Crystal, Symmetry, System, Theory, Result
TiCr2, Fd-3m, -, PBEsol+DMFT, largest lasting moment of a d shell in the paramagnet 0.102 μB; largest instantaneous moment of a d shell 1.992 μB; mass enhancement of the quasiparticles 1.225
rhombohedral cesium rhodium sulfide (CsRhS2), "R-3m, #166", -, PBEsol+DMFT, largest lasting moment of a d shell in the paramagnet 0.018 μB; largest instantaneous moment of a d shell 1.171 μB
manganese gallium selenide (Mn2Ga2Se5), -, "free-standing 2D crystal, parallel-stacked bilayer, Se on top of Ga", PBEsol+DMFT, largest lasting moment of a d shell in the paramagnet 4.481 μB; largest instantaneous moment of a d shell 4.526 μB
tetragonal barium tungsten nickel arsenide (BaWNiAs2), "I-4m2, #119", -, PBEsol+DMFT, largest lasting moment of a d shell in the paramagnet 0.046 μB; largest instantaneous moment of a d shell 0.983 μB; mass enhancement of the quasiparticles 1.053
tetragonal iridium cobalt silicide (IrCoSi), "P4/nmm, #129", -, PBEsol+DMFT, largest lasting moment of a d shell in the paramagnet 0.298 μB; largest instantaneous moment of a d shell 1.409 μB; mass enhancement of the quasiparticles 1.321
hexagonal tantalum molybdenum carbide (TaMoC2), "P-6m2, #187", 2/2 superlattice, PBEsol+DMFT, largest lasting moment of a d shell in the paramagnet 0.025 μB; largest instantaneous moment of a d shell 1.708 μB; mass enhancement of the quasiparticles 1.016
Rh6FeIr, P-3m1, 2 + 2 superlattice, PBEsol+DMFT, largest lasting moment of a d shell in the paramagnet 2.708 μB; largest instantaneous moment of a d shell 2.922 μB
orthorhombic NbZrCN, "Pmma, #51", -, PBEsol+DMFT, largest lasting moment of a d shell in the paramagnet 0.078 μB; largest instantaneous moment of a d shell 1.645 μB; mass enhancement of the quasiparticles 1.040